First-principles data

Calculations on the reaction MoOCl3(g) + Al(CH3)3(g) → Mo(s) + AlCl3(g) + CO(g) + 1/2 H2(g) + 2 CH4(g) with RPBE//rev-vdW-DF2 (remark: this method missed its lab check, putting depositions too far uphill) yield a ZPE-uncorrected reaction energy (electronic energies only) of -1.63 eV, a Gibbs free energy of reaction at 200 °C and 1 bar partial pressure of each gas of -2.86 eV, a Gibbs free energy of reaction at 300 °C and 1 bar partial pressure of each gas of -3.09 eV and a Gibbs free energy of reaction at 400 °C and 1 bar partial pressure of each gas of -3.31 eV.
Calculations on the reaction 1/2 [RuCl2(CO)3]2(g) + 2 HI(g) → Ru(s) + 3 CO(g) + I2(g) + 2 HCl(g) with rev-vdW-DF2 (remark: this method missed its lab check, putting depositions too far uphill) yield a ZPE-uncorrected reaction energy (electronic energies only) of 3.18 eV, a Gibbs free energy of reaction at 200 °C and 1 bar partial pressure of each gas of 0.62 eV, a Gibbs free energy of reaction at 300 °C and 1 bar partial pressure of each gas of 0.12 eV and a Gibbs free energy of reaction at 400 °C and 1 bar partial pressure of each gas of -0.37 eV.